First-principles data

TiN (titanium mononitride) (space group #225), densely packed B-step with triangular microfacets on the N termination of the (111) surface, unreconstructed single-layer step, vicinal (332) surface, terrace width 13.8 Å, second most stable edge termination in PBEsol at mid-range chemical potentials, lowest-coordinated atom N (CN 2), 0.33 excess N atoms per period relative to bulk and terraces / PBEsol / number of extra broken bonds per step period relative to the terraces (2.53 Å cutoff) 2 / repeat distance along the step 2.98 angstrom / ledge height 2.43 angstrom
the reaction MoCp2Cl2* → MoCpCl2* + (Cp)* on Mo(110) / optB88-vdW//rev-vdW-DF2 (remark: the same calculation in rev-vdW-DF2 missed its lab check; the path may rise further; it probably has a faster way to split; only an estimate, as no saddle converged; further bonds break past the saddle) / activation energy from the adsorbed reactant 0.08 eV / transition-state level on the energy profile, with the gas-phase reactant as zero -3.01 eV
CH₂CHCHCH₂* → CH₂CHCHCH* + H* on the Al-terminated θ-CuAl₂(001) surface / optB88-vdW//rev-vdW-DF2 (remark: the same calculation in rev-vdW-DF2 missed its lab check) / activation energy from the adsorbed reactant 1.72 eV / transition-state level on the energy profile, with the gas-phase reactant as zero -0.18 eV
β-Si₃N₄(0001) with a mixed termination of 6.0 NH₂ nm⁻² and 6.0 NH nm⁻², etch step (*N)2(*NH)Si(OH) + HCOOH(g) → (*N)(*NH)Si(OCHO)(OH) + *NH (HCOOH breaking the Si-N back bond (to *N)), cell area 1.50 nm² / HSE06-D3(BJ)//r2SCAN+rVV10 with a ωB97M-V cluster correction (remark: r2SCAN+rVV10 missed its lab check on barriers; a higher saddle may lie on the way) / E(TS) − E(adsorbed reactants) 1.92 eV / ΔETS vs. isolated reactants 1.23 eV / reverse energy barrier ΔE‡ relative to an intermediate 0.20 eV / overall energy barrier (largest rise from any state to a later one) 1.92 eV